Task: estimate the HSE06 on r²SCAN geometries result for the As vacancy at the As core of the perfect 60° dislocation in GaAs (F-43m, cubic) (Burgers vector 1/2⟨110⟩, line along ⟨110⟩, glide plane (111), core structure: glide set, with a 5/7 ring and a single period, one defect per 16.0 Å of line) (remark: not checked against measurements).
Answer: most stable charge state (at the core, Fermi level at mid-gap) -1 e, most stable charge state (in the bulk, Fermi level at mid-gap) 1 e, transition level above the bulk valence band (+3/+1, in the bulk) 0.08 eV, transition level above the bulk valence band (+1/-1, in the bulk) 0.80 eV and transition level above the bulk valence band (-1/-3, in the bulk) 1.13 eV

Task: estimate the HSE06 on r²SCAN geometries result for interstitial H at the Lomer edge dislocation in C (Fd-3m, cubic) (Burgers vector 1/2⟨110⟩, line along ⟨110⟩, glide plane (001), core structure: 5/7 ring, one defect per 10.1 Å of line) (remark: not checked against measurements; the crystal between the cell's cores is strongly sheared).
Answer: most stable charge state (at the core, Fermi level at mid-gap) 0.00 e, most stable charge state (in the bulk, Fermi level at mid-gap) 0.00 e, transition level above the bulk valence band (+1/0, at the core) 0.65 eV, transition level above the bulk valence band (0/-1, at the core) 3.05 eV, transition level above the bulk valence band (+1/0, in the bulk) 1.55 eV and transition level above the bulk valence band (0/-1, in the bulk) 3.97 eV

Task: estimate the HSE06 on r²SCAN geometries result for interstitial H at the Te core of the 30° Shockley partial in CdTe (F-43m, cubic) (b = (1/6)⟨112⟩, line along ⟨110⟩, gliding on (111), most stable core structure found, 18.5 Å of dislocation line per defect) (remark: not checked against measurements).
Answer: most stable charge state (at the core, Fermi level 57% of the way up the gap) 1 e, most stable charge state (in the bulk, Fermi level 57% of the way up the gap) 1 e and transition level above the bulk valence band (+1/-1, in the bulk) 1.34 eV

Task: estimate the DD-PBE0 on r²SCAN geometries result for an interstitial Ir atom in organosilicate glass (SiCOH) with one methyl per three Si atoms (EF = E_CBM − Eg/2) (remark: not checked against measurements; the glass is a bond-switching model).
Answer: most stable charge state 0.00 e

Task: estimate the HSE06 on r²SCAN geometries result for an added Ti atom in a-HfAl₂O₅ (EF = E_CBM − Eg/2) (remark: not checked against measurements; a learned potential made the glass).
Answer: most stable charge state 4 e

Q: What does HSE06 on r²SCAN geometries give for Cu on Ge's site at the Lomer edge dislocation in Ge (Fd-3m) (Burgers vector 1/2⟨110⟩, line along ⟨110⟩, glide plane (001), core structure: 5/7 ring, one defect per 16.1 Å of line) (remark: not checked against measurements; an electronic state is unsure; the crystal between the cell's cores is strongly sheared)?
A: The most stable charge state (at the core, Fermi level 12% of the way up the gap) is -1 e, the most stable charge state (in the bulk, Fermi level 12% of the way up the gap) is 0.00 e, the transition level above the bulk valence band (+1/0, in the bulk) is 0.02 eV, the transition level above the bulk valence band (0/-1, in the bulk) is 0.10 eV, the transition level above the bulk valence band (-1/-2, in the bulk) is 0.36 eV and the transition level above the bulk valence band (-2/-3, in the bulk) is 0.55 eV.

Q: What does DD-PBE0 on r²SCAN geometries give for an added Zn atom in a-Si₂N₂O (EF = E_CBM − Eg/2) (remark: not checked against measurements; a learned potential made the glass; no lower charge was tried; the guest binds to a flaw of the glass in some cells)?
A: The most stable charge state is 0.00 e.

Q: What does r²SCAN+rVV10 on r²SCAN geometries give for an interstitial Co in phosphosilicate glass, one P to every eight Si (EF = E_CBM − Eg/2) (remark: not checked against measurements; the glass is a bond-switching model)?
A: The most stable charge state is 1 e.